Compound & Space group & Theory & Bulk modulus K [GPa] \\
\hline
Sc$_3$Mg$_2$Ag$_3$ & Immm & r2SCAN meta-GGA & 70 \\
Y$_3$As$_2$Se & Immm & r2SCAN meta-GGA & 83 \\
RhPt12In3 & P4/mmm & r2SCAN meta-GGA & 228 \\
Sr$_3$Zn$_2$ & P4/mbm & r2SCAN meta-GGA & 22 \\
LaAuO2 & R-3m & r2SCAN meta-GGA & 106 \\
Cu$_2$AlSeS$_2$ & Cc & r2SCAN meta-GGA & 81 \\
VFe$_4$Pt$_5$ & P4/mmm & r2SCAN meta-GGA & 225 \\
C$_8$H$_8$CoN$_4$O$_2$S$_2$ & P2$_1$/c & r2SCAN+rVV10 & 21 \\
Ba$_2$As$_2$Se$_5$ & P2$_1$ & r2SCAN+rVV10 & 30 \\
ZrTa$_8$Nb$_2$ & C2/m & r2SCAN meta-GGA & 178 \\
Ag$_2$AuSiSe$_4$ & I$\bar{4}$2m & r2SCAN+rVV10 & 62 \\
CaSn$_5$Te$_6$ & C2/m & r2SCAN+rVV10 & 46 \\
MgNiPdO4 & Imma & r2SCAN+U & 166 \\
Ni$_2$IrCu & Cmmm & r2SCAN meta-GGA & 239 \\
Sr$_2$AgZn$_7$ & P$\bar{4}$m2 & r2SCAN meta-GGA & 56 \\
Sr$_2$Pd$_3$Ag & R$\bar{3}$m & r2SCAN meta-GGA & 81 \\
BaMgAu$_4$In$_2$ & R$\bar{3}$m & r2SCAN meta-GGA & 62 \\
Ta$_3$Nb$_5$ & P4/mmm & r2SCAN meta-GGA & 184 \\
Zr$_4$VNi$_4$P$_4$ & I4/m & r2SCAN meta-GGA & 187 \\
Ca$_4$InGa$_3$ & Pmm2 & r2SCAN meta-GGA & 38 \\
Ti$_4$NbBi$_4$ & I4/m & r2SCAN meta-GGA & 61 \\
CrRh$_2$Cu & P4/mmm & r2SCAN meta-GGA & 202 \\
HfV$_2$O$_6$ & Cm & r2SCAN+U & 171 \\
Ca$_3$MgGa$_2$ & P4/mmm & r2SCAN meta-GGA & 35 \\
Co$_2$Si(P$_2$O$_7$)$_2$ & C2/c & r2SCAN+U & 74 \\
NbVAl$_2$ & P4/mmm & r2SCAN meta-GGA & 143 \\
Mg$_2$Co$_3$MnS$_8$ & R$\bar{3}$m & r2SCAN meta-GGA & 93 \\
In$_2$Si$_2$O$_7$ & Fd$\bar{3}$m & r2SCAN meta-GGA & 263 \\
Ti$_2$TaNbC$_4$ & P2/m & r2SCAN meta-GGA & 292 \\
AgAlSe2 & P-4m2 & r2SCAN+rVV10 & 63 \\
Ca$_5$Zn$_4$In & P4/mmm & r2SCAN meta-GGA & 37 \\
Sr$_4$Sb$_6$O$_{19}$ & I23 & r2SCAN meta-GGA & 94 \\